IrAl in Pm; r²SCAN+SOC; volume: 14.2 A^3/atom
K2AlH5 in P4/mmm; evGW@r²SCAN; calculated energy band gap: 5.69 eV
Mg2NiO3 in Immm, -1.5% uniaxial strain along [100], other dimensions held; PBEsol+DMFT; long-time d-shell moment in the paramagnet (maximum over sites): 1.879 μ_B; largest instantaneous d-electron local moment: 1.909 μ_B
HfTa2Ru3 in P4/mmm; r2SCAN; DOS within ~0.2 eV of EF: 1.035 states/eV per atom; ħω_p (directional average): 4.744 eV; in-plane Drude plasma frequency: 5.255 eV; c-axis Drude plasma frequency: 3.506 eV; bulk resistivity × MFP, directional mean: 9.140 10⁻¹⁶ Ω m²; ρ0λ within the basal plane: 7.408 10⁻¹⁶ Ω m²
GaAl2BSb4 in Pm; PBEsol; polycrystalline longitudinal sound velocity: 4.654 km/s; S-wave velocity of the polycrystalline material: 2.670 km/s; elastic Debye temperature θD: 298.6 K
AuGeBi in P3m1; PBEsol; enthalpy of formation: 0.04 eV per atom
rock-salt SrSe in Fm-3m, -3.6% biaxial strain in the (001) plane; mBEEF; calculated energy band gap: 2.91 eV [expt.: unstrained SrSe (NaCl type, Fm-3m): band gap = 3.81 eV (single crystal, 2 K, indirect, X conduction band to Γ valence band)]
RbScS2O8 in P-3m1; LDA; volume: 14.8 A^3/atom
IrPtCu2 in P4mm; PET-OMat-S (machine-learned potential); enthalpy of formation: 0.04 eV per atom
Cd2InN in R-3m; HSE03; calculated energy band gap: 0.00 eV
ordered In0.5Ga0.5S in R3m, +0.5% uniaxial strain along [0001]; LDA; E_strain: 0.073 meV atom⁻¹; axial stress under uniaxial loading (tensile positive): 0.167 GPa
NaZr2BiTe2 in R-3m, at 1.5 GPa; HSE06; calculated energy band gap: 0.00 eV